With r2SCAN with HSE06 band edges + a polaron self-interaction correction, we obtain for an yttrium dopant on a silicon site (Y_Si) in sinoite (disilicon dinitride oxide) (best-case growth conditions for incorporation, μ_Y = -4.18 eV and μ_Si = -1.6 eV with the elemental standard states as zero) (remark: not converged with the cell's size; not checked against measurements) a formation energy with Fermi level at valence band top (charge 0) of 5.50 eV.

Calculations on a nitrogen dopant on a sulfur site (N_S) in CdI2-type hafnium(IV) sulfide (best-case growth conditions for incorporation, μ_N = -1.03 eV and μ_S = -0.88 eV with the elemental standard states as zero) with r2SCAN+rVV10 with HSE06 band edges (remark: not checked against measurements) yield a formation energy with Fermi level at valence band top (charge +1) of 2.48 eV, a formation energy with Fermi level at valence band top (charge -1) of 2.16 eV and a formation energy with Fermi level in mid gap of 1.23 eV.

With HSE06 hybrid DFT, we obtain for a nickel interstitial (Ni_i) in beta-gallium sesquioxide (Δμi = 0 for all elements, relative to the elemental phases) (remark: a lower state may be missing; a hybrid suits this metal reservoir poorly; not checked against measurements) a formation energy with Fermi level at valence band top (charge 0) of 3.18 eV.

With r2SCAN with HSE06 band edges + a polaron self-interaction correction, we obtain for an antimony dopant on a silicon site (Sb_Si) in silicon carbodiimide nitride (Si2CN4) (Aea2, no. 41) (for atomic reservoirs at Δμ(Sb) = 0 eV and Δμ(Si) = -2.98 eV, zero being the pure element) (remark: the host itself is unstable; the chemical potentials are unsure; not converged with the cell's size; not checked against measurements) a formation energy with Fermi level at valence band top (charge 0) of 2.36 eV.

Calculations on an yttrium dopant on a tin site (Y_Sn) in romarchite (tin(II) oxide) (for atomic reservoirs at Δμ(Y) = 0 eV and Δμ(Sn) = 0 eV, zero being the pure element) with r2SCAN+rVV10 with HSE06 band edges + a hydrogenic model with r2SCAN's band mass (remark: an unsure finite-size correction; not checked against measurements) yield a formation energy with Fermi level at valence band top (charge 0) of -3.81 eV.

Calculations on interstitial Li in α-As2Te3 (C2/m) (in the growth that favours it most, with chemical potentials relative to the elements of -1.76 eV for Li) with r2SCAN+rVV10 with HSE06 band edges + a hydrogenic model with r2SCAN's band mass (remark: a lower state may be missing; not checked against measurements) yield a formation energy with Fermi level at valence band top (charge 0) of 0.92 eV.

With r2SCAN with HSE06 band edges, we obtain for a gallium dopant on a copper site (Ga_Cu) in cuprite (red copper oxide) (best-case growth conditions for incorporation, μ_Ga = -2.9 eV and μ_Cu = 0 eV with the elemental standard states as zero) (remark: not converged with the cell's size; not checked against measurements) a formation energy with Fermi level at valence band top (charge +2) of 1.94 eV.

With r2SCAN with HSE06 band edges, we obtain for a tin dopant on a carbon site (Sn_C) in beta-carborundum (best-case growth conditions for incorporation, μ_Sn = 0 eV and μ_C = -0.59 eV with the elemental standard states as zero) (remark: not converged with the cell's size; an unsure finite-size correction; not checked against measurements) a formation energy with Fermi level at valence band top (charge +3) of 5.73 eV.